Simulation summary

PBEsol predicts that a V_N^{0} center (next to 3 In, 2 Sc and 1 Y) in YScIn2N4 (P2/m) (32-atom cell, μi = μi(pure element)) has a formation energy E_f of 2.52 eV.
optPBE-vdW predicts that a Ba_i^{0} center in Ba2Sr3Ca4 (C2/m) (36-atom cell, μi = μi(pure element)) (remark: doubtful: it includes the strain energy of another functional's geometry) has a formation energy E_f of 1.13 eV.
PBEsol predicts that a neutral Kr interstitial in SrMnTeO6 (P312) (27-atom cell, from the pure elements) has a formation energy E_f of 4.43 eV.
PET-MAD-S 1.6 (machine-learned potential) gives a V_Sn^{0} center in CdSnBi2 (I-42d) (32-atom cell, μi = μi(pure element)) a formation energy E_f of 1.68 eV.
r2SCAN+SOC predicts that a V_Sc^{0} center in LaScAl2 (Fm-3m) (32-atom cell, μi = μi(pure element)) (remark: doubtful) has a formation energy E_f of 2.14 eV.
PET-OMAD-S+D3(BJ) (machine-learned potential) gives a V_P^{0} center (site 1 of 4) in Ga6AlN3P4 (R3m) (42-atom cell, μi = μi(pure element)) a formation energy E_f of 1.53 eV.
PBEsol gives a neutral Cr vacancy in CuCrS2 (R3m) (28-atom cell, from the pure elements) a formation energy E_f of 1.81 eV.
r2SCAN+rVV10 predicts that a neutral Cr vacancy in TiCrN (P4/nmm) (24-atom cell, from the pure elements) (remark: doubtful) has a formation energy E_f of 1.50 eV.
HSE06 predicts that a V_Y^{0} center in Y2Pt2In3 (C2/m) (28-atom cell, μi = μi(pure element)) (remark: doubtful: it includes the strain energy of another functional's geometry) has a formation energy E_f of 3.15 eV.
r2SCAN+rVV10 predicts that a v_V^{0} center in V2MoCr (P4/mmm) (32-atom cell, μi = μi(pure element)) has a formation energy E_f of 3.80 eV.
rSCAN predicts that a V_Al^{0} center (site 4 of 4) in CaMg3Al8 (P3m1) (36-atom cell, μi = μi(pure element)) (remark: doubtful: it includes the strain energy of another functional's geometry) has a formation energy E_f of 0.62 eV.
MS0 gives a Sc_Ga^{0} center in Sc5Ga2Si (Fmmm) (32-atom cell, μi = μi(pure element)) (remark: doubtful: it includes the strain energy of another functional's geometry) a formation energy E_f of 3.37 eV.
rSCAN predicts that a V_Si^{0} center (site 1 of 3) in ordered Ge1.5Si1.5C (Pmm2) (32-atom cell, μi = μi(pure element)) (remark: doubtful: it includes the strain energy of another functional's geometry) has a formation energy E_f of 0.49 eV.
HSE06 gives a Ga_i^{0} center in AuGa2Se4 (P-42m) (28-atom cell, μi = μi(pure element)) (remark: doubtful: it includes the strain energy of another functional's geometry) a formation energy E_f of -2.62 eV.
r²SCAN predicts that a V_Zr^{0} center in MgZrPdCu (F-43m) (32-atom cell, μi = μi(pure element)) has a formation energy E_f of 2.74 eV.
r2SCAN+SOC gives a B_i^{0} center in Pd7B3 (P6_3mc) (40-atom host supercell, Pd-rich regime) (remark: doubtful: it includes the strain energy of another functional's geometry) a formation energy E_f of 2.21 eV.
PET-OMat-S (machine-learned potential) gives a V_C^{0} center (next to 3 Ge and 1 Si) in ordered Ge0.5Si3.5C (R3m) (30-atom cell, μi = μi(pure element)) a formation energy E_f of -0.14 eV.
SevenNet-0 (machine-learned potential) gives a V_Zn^{0} center in ZrRhZnIn (F-43m) (32-atom cell, μi = μi(pure element)) a formation energy E_f of 0.12 eV.
r²SCAN predicts that a V_P^{0} center (site 3 of 8) in ordered In0.375Al0.625P (R3m) (48-atom cell, μi = μi(pure element)) has a formation energy E_f of 2.85 eV.
HSE06 predicts that a V_Ni^{0} center in WNi2 (Immm) (27-atom host supercell, Ni-rich regime) (remark: doubtful: it includes the strain energy of another functional's geometry) has a formation energy E_f of 2.39 eV.
r2SCAN+rVV10 predicts that a V_Ni^{0} center in Sr4NiO6 (R-3c) (44-atom cell, μi = μi(pure element)) has a formation energy E_f of 7.07 eV.
r²SCAN gives a V_O^{0} center in tetragonal CsO2 (24-atom host supercell, Cs-rich regime) a formation energy E_f of 0.50 eV.
r2SCAN+rVV10 predicts that a Pt_Mg^{0} center in Mg3Y3PtCuAl (P3) (27-atom cell, μi = μi(pure element)) (remark: doubtful: it includes the strain energy of another functional's geometry) has a formation energy E_f of -1.20 eV.
HSE06 predicts that a neutral Ag vacancy in CsAgSiAs2 (C2/m) (30-atom cell, from the pure elements) (remark: doubtful: it includes the strain energy of another functional's geometry) has a formation energy E_f of 1.11 eV.